First-principles data

Q: What does HSE06 (partly with r2SCAN force constants) + T-matrix and Boltzmann transport give for Sr on Ga's site in beta-Ga2O3 (C2/m) (octahedral Ga site, charge -1, no free-carrier scattering, 1e20 defects/cm³, averaged over directions) (remark: the same calculation in r2SCAN missed its lab check on dopants that give free carriers; the defect's scattering is probably a little low)?
A: The lattice thermal conductivity κL at 200 K is 19.0 W/mK, the lattice thermal conductivity κL at 400 K is 9.67 W/mK and the lattice thermal conductivity κL at 600 K is 6.66 W/mK.